DFT results

Within r2SCAN+rVV10, KMgP in P4/nmm is found to have a shear modulus of 22 GPa and a Young's modulus of 56 GPa.
Within r2SCAN+rVV10, orthorhombic SiS2 in Ibam is found to have a shear modulus of 8 GPa and a Young's modulus of 21 GPa.
Within DFT-r2SCAN, Mo$_{3}$NiB$_{3}$ in Cmcm is found to have a shear modulus of 202 GPa and a Young's modulus of 501 GPa.
PtSi$_{3}$P$_{2}$ in P1 was studied in r2SCAN+rVV10, where its shear modulus equals 92 GPa and its Young's modulus equals 225 GPa.
NaBiGeTe$_{3}$ in P3m1 was studied in r2SCAN+rVV10, where its shear modulus equals 22 GPa and its Young's modulus equals 55 GPa.
CrMo7S16 in P-6m2 was studied in r2SCAN+rVV10, where its shear modulus equals 38 GPa and its Young's modulus equals 93 GPa.
Sr$_{3}$Au$_{4}$Al$_{4}$ in I-43m was studied in DFT-PBEsol, where its shear modulus equals 18 GPa and its Young's modulus equals 49 GPa.
Within r2SCAN+U, VP$_{2}$O$_{7}$ in Fdd2 is found to have a shear modulus of 40 GPa and a Young's modulus of 95 GPa.